{"compound": "gas-phase dissociative ionization e⁻ + CMe → C⁺ + CH3 + 2 e⁻", "method": "PBE0-D3(BJ)//ωB97X-D3(BJ)", "remark": "not checked against measurements", "thermodynamic threshold energy at 0 K [eV]": 15.35}
{"compound": "dissociative electron attachment to gas-phase MoOCl(NH2) yielding MoO(NH2)⁻ + Cl", "method": "CCSD(T)//ωB97X-D3(BJ)", "remark": "not checked against measurements; some of this molecule's thresholds have a large triples correction; a ground state's spin is unsure", "thermodynamic threshold energy at 0 K [eV]": 3.43}
{"compound": "the gas-phase dissociative electron attachment e⁻ + N2H4 → N2H3 + H⁻", "system": "parent molecule: hydrazine", "method": "PBE0-D3(BJ)//ωB97X-D3(BJ)", "remark": "not checked against measurements", "thermodynamic threshold energy at 0 K [eV]": 2.69}
{"compound": "gas-phase dissociative electron attachment e⁻ + SiMeF2 → SiMeF + F⁻", "method": "CCSD(T)//ωB97X-D3(BJ)", "remark": "not checked against measurements", "thermodynamic threshold energy at 0 K [eV]": 1.83}
{"compound": "gas-phase dissociative electron attachment e⁻ + SiCl2(NCMe) → SiCl(NCMe)⁻ + Cl", "system": "NCMe: acetonitrile", "method": "PBE0-D3(BJ)//ωB97X-D3(BJ)", "remark": "not checked against measurements", "thermodynamic threshold energy at 0 K [eV]": 2.54}
{"compound": "gas-phase EI fragmentation pathway BiF5 + e⁻ → BiF4 + F⁺ + 2e⁻", "method": "PBE0-D3(BJ)//ωB97X-D3(BJ)", "remark": "not checked against measurements", "thermodynamic threshold energy at 0 K [eV]": 19.75}
{"compound": "gas-phase dissociative electron attachment e⁻ + aniline → C6H6N⁻ (SMILES [NH]c1ccccc1) + H", "method": "r2SCAN-D4//ωB97X-D3(BJ)", "remark": "not checked against measurements", "thermodynamic threshold energy at 0 K [eV]": 2.20}
{"compound": "the gas-phase dissociative electron attachment e⁻ + BH(NMe2) → B(NMe2) + H⁻", "method": "PBE0-D3(BJ)//ωB97X-D3(BJ)", "remark": "not checked against measurements", "thermodynamic threshold energy at 0 K [eV]": 2.55}
{"compound": "electron-impact ion-pair formation from gas-phase ReO2(OH) yielding ReO2⁺ and OH⁻", "method": "ωB97M-V//ωB97X-D3(BJ)", "remark": "not checked against measurements; a ground state's spin is unsure", "thermodynamic threshold energy at 0 K [eV]": 12.88}
{"compound": "reaction NbO(NH2)(g) + e⁻ → NbO(g) + NH2⁻(g)", "method": "r2SCAN-D4//ωB97X-D3(BJ)", "remark": "not checked against measurements", "thermodynamic threshold energy at 0 K [eV]": 3.02}
{"compound": "gas-phase electron-impact dissociative ionization e + MnO2Cl → MnO2⁺ + Cl + 2e", "method": "CCSD(T)//ωB97X-D3(BJ)", "remark": "not checked against measurements; some of this molecule's thresholds have a large triples correction; a ground state's spin is unsure; spin-contaminated", "thermodynamic threshold energy at 0 K [eV]": 13.45}
{"compound": "the gas-phase dissociative electron attachment e⁻ + GeH2(NH2) → GeH2 + NH2⁻", "method": "CCSD(T)//ωB97X-D3(BJ)", "remark": "not checked against measurements", "thermodynamic threshold energy at 0 K [eV]": 1.80}
{"compound": "gas-phase EI fragmentation pathway PHF2 + e⁻ → PF2 + H⁺ + 2e⁻", "method": "PBE0-D3(BJ)//ωB97X-D3(BJ)", "remark": "not checked against measurements", "thermodynamic threshold energy at 0 K [eV]": 16.63}
{"compound": "gas-phase DEA pathway of TeH(SiH3) with TeH⁻ as the ionic fragment and SiH3 as the neutral fragment", "method": "B2GP-PLYP-D3(BJ)//ωB97X-D3(BJ)", "remark": "not checked against measurements", "thermodynamic threshold energy at 0 K [eV]": 0.69}
{"compound": "dissociative electron attachment to gas-phase GeF(NH2) yielding Ge(NH2)⁻ + F", "method": "CCSD(T)//ωB97X-D3(BJ)", "remark": "not checked against measurements", "thermodynamic threshold energy at 0 K [eV]": 5.29}
{"compound": "the gas-phase dissociative ionization e⁻ + SnMe(SiH3) → SnMe⁺ + SiH3 + 2 e⁻", "method": "r2SCAN-D4//ωB97X-D3(BJ)", "remark": "not checked against measurements", "thermodynamic threshold energy at 0 K [eV]": 8.92}